With DFT-r2SCAN, we obtain for tetragonal Hf5N8Sc2 (I4/mmm, tetragonal) a width of the clear window above the lowest plasmon of 0.65 eV, a width of the hyperbolic range of photon energy of 0.17 eV, a chroma C* of 24, a lightness L* of 41, a redness a* of 5 and a yellowness b* of -23.
Calculations on Ba3Bi2O (Cmcm) with r²SCAN+rVV10 yield a width of the clear window above the lowest plasmon of 0.00 eV, a width of the hyperbolic range of photon energy of 1.58 eV, a chroma C* of 6, a lightness L* of 58, a redness a* of 5 and a yellowness b* of -3.
With r²SCAN+rVV10, we obtain for monoclinic Ba2InO6Pb (C2/m, monoclinic) a width of the clear window above the lowest plasmon of 0.14 eV, a width of the hyperbolic range of photon energy of 0.00 eV, a chroma C* of 6, a lightness L* of 35, a redness a* of -3 and a yellowness b* of -6.
Calculations on CaMgCoH6 (F-43m) with DFT-r2SCAN yield a width of the clear window above the lowest plasmon of 0.00 eV, a chroma C* of 25, a lightness L* of 39, a redness a* of 3, a yellowness b* of -25 and a least plasma energy over polarisations of 1.01 eV.
With r²SCAN+rVV10, we obtain for tetragonal BiCaSe4Y4 (I4/m, tetragonal) a width of the clear window above the lowest plasmon of 0.33 eV, a width of the hyperbolic range of photon energy of 0.00 eV, a chroma C* of 21, a lightness L* of 45, a redness a* of -8 and a yellowness b* of -20.
With DFT-r2SCAN, we obtain for BaSrV2O6 (P63/mmc) a width of the clear window above the lowest plasmon of 0.00 eV, a width of the hyperbolic range of photon energy of 0.00 eV, a chroma C* of 15, a lightness L* of 42, a redness a* of -3 and a yellowness b* of -14.
With DFT-r2SCAN, we obtain for tetragonal Cu4La9O18Pd5 (P4/mmm, tetragonal) a width of the clear window above the lowest plasmon of 0.00 eV, a width of the hyperbolic range of photon energy of 0.56 eV, a chroma C* of 9, a lightness L* of 50, a redness a* of -5 and a yellowness b* of -7.
Calculations on tetragonal Cs2Cu5LiSe6 (P-4m2, tetragonal) with DFT-r2SCAN yield a width of the clear window above the lowest plasmon of 0.31 eV, a width of the hyperbolic range of photon energy of 0.32 eV, a chroma C* of 14, a lightness L* of 46, a redness a* of -14 and a yellowness b* of 1.